1. CaGa₆Pd in P4/mmm, No. 123, using the CaPdAl₆ cell parameters: PBEsol density of states within about 0.2 eV of the Fermi level 0.305 states/eV per atom
2. AlPt₂ in I4/mmm, No. 139: MACE-MPA-0 (machine-learned potential) lowest optical phonon at the zone centre (negative if imaginary) 53.83 cm⁻¹
3. Ga2SSe2 in Imm2: PBEsol+D3 computed smallest direct gap 1.279 eV
4. PdCuAl2 in Fm-3m: HSE06 computed band gap 0.00 eV
5. Ag₂Sb in C2/c, No. 15: HSE06 (remark: doubtful: it includes the strain energy of another functional's geometry) energy of formation 0.08 eV per atom
6. BaO₆PbW in P312, No. 149: HLE17 mean electron mass 0.61 electron masses
7. Cd2Hg2ZnSe5 in R3m, +2.4% biaxial strain in the (10-10) plane: PBEsol energy relative to the unstrained cell 7.034 meV/atom, mean in-plane stress, positive in tension 1.738 GPa
8. BaCa₃Mg₆Sr₂ in C2/m, No. 12: SevenNet-0 (machine-learned potential) transverse speed of sound in a polycrystal 1.961 km/s, elastic Debye temperature 200.0 K
9. Ga₃Mg₃Pt₂Zn in P-62m, No. 189: r2SCAN density 8.385 g/cm³, mean distance to the nearest neighbour 2.680 Å, lattice constant a 7.404 Å, lattice constant c 3.077 Å, mean distance from the Zn site to its 9 nearest neighbours 2.718 Å
10. CdZnO2 in R3m: r2SCAN volume 13.9 Å³ per atom
11. BiCsS₂ in R3m, No. 160: vdW-DF2 volume 33.4 Å³ per atom
12. FeOPdTe in P4/nmm, No. 129, [110] axis strained uniaxially by -0.5%: PBEsol (remark: without LO-TO splitting) top optical phonon 569 cm⁻¹